First-principles data

DFT-PBEsol predicts that Co3Fe in R-3m has a magnetic moment of 1.8 μB per atom.

DFT-PBEsol predicts that W3Mn in R-3m has a magnetic moment of 0.3 μB per atom.

DFT-PBE gives FeCo7 in Cmm2 a magnetic moment of 1.7 μB per atom.

DFT-PBE predicts that LuCrSn in Pnma has a magnetic moment of 0.0 μB per atom.

DFT-PBEsol predicts that LiTiCo6C2 in P4/mmm has a magnetic moment of 0.1 μB per atom.

MS2 gives RuCoPtNi in Pmmm a magnetic moment of 1.1 μB per atom.

DFT-PBE predicts that ScMnCo in Imma (+3.38% shear strain between [010] and [001]) (remark: not the ground state) has a magnetic moment of 0.4 μB per atom.

DFT-PBE predicts that a sheet of CdNiTiTe4 (+1.5% biaxial strain in its plane) has a magnetic moment of 0.1 μB per atom.